crystal & case & functional & magnetic moment summed over the atomic spheres of the SiF at 10.3 fs [Bohr magnetons] & magnetic moment summed over the atomic spheres of the SiF at 19.3 fs [Bohr magnetons] & magnetic moment summed over the atomic spheres of the SiF at 32.8 fs [Bohr magnetons] & magnetic moment summed over the atomic spheres of the SiF at 47.8 fs [Bohr magnetons] & magnetic moment summed over the atomic spheres of the SiF at 64.3 fs [Bohr magnetons] & magnetic moment summed over the atomic spheres of the SiF at 83.8 fs [Bohr magnetons] \\
\hline
Si$_{0.5}$Ge$_{0.5}$(100)-(2×1) fully H-terminated on the dimers, with 1.6 F per nm² on former H sites & recoil ejection of SiF from the surface, SiF given a 7.872 eV kick as a whole normal to and out of the surface, 1 Si-Si and 2 Si-Ge bonds to the surface, Si lying 1.55 Å below the top atom, 1.22 nm² lateral cell, 0 K, one MD run & r²SCAN molecular dynamics & 0.00 & 0.00 & 0.00 & 0.00 & 0.00 & 0.00 \\